| Compound | Symmetry | Case | Theory | Magnetic moment per atom [Bohr magnetons per atom] |
|---|---|---|---|---|
| WVS4 | P-6m2 | -3% biaxial strain in the (0001) plane, other dimensions held | PBE | 0.10 |